Simulation summary

[RPBE] S substituting for Ni at the Σ3 (111)[1-10] symmetric tilt grain boundary in fluorite NiSi2, one solute atom per 0.88 nm² (remark: not checked against measurements): change in ideal work of separation per segregant atom, Rice-Wang thermodynamic model, segregant at its most favourable site on either fracture surface (negative if embrittling) = -1.07 eV
[r2SCAN+rVV10] 2-atom Ag cluster on TiN(111) capped by 1 ML F occupying the N sites of the following layer, lowest-energy flat-lying configuration (remark: an idealized termination): minimum intra-cluster Ag-Ag bond length = 2.54 angstrom, distance to the nearest surface F atom = 2.94 angstrom, overall charge state of the cluster from Bader charge analysis = 0.10 e, Hirshfeld-partitioned net spin moment on the supported cluster = 0.0 μB, cluster–substrate binding energy excluding the relaxation of the detached cluster (positive = bound) = 0.37 eV